reaction Ru(C6H6)(tmm)(g) + 4 (CH3)2NNH2(g) → Ru(s) + C6H6(g) + 4 CH3NCH2(g) + 4 HCN(g) + 7 H2(g), tmm: trimethylenemethane; ωB97M(2) with measured sublimation enthalpies (remark: the same calculation in ωB97M-V missed its lab check); reaction enthalpy at 298 K 4.07 eV
reaction Mo(C6H6)(CO)3(g) + 3/4 CH3CH(CH3)OH(g) → Mo(s) + 5/4 C6H6(g) + 3/4 CH3C(CH3)O(g) + 3/2 CO2(g); ωB97M-V with measured sublimation enthalpies (remark: this method missed its lab check); reaction enthalpy at 298 K -1.80 eV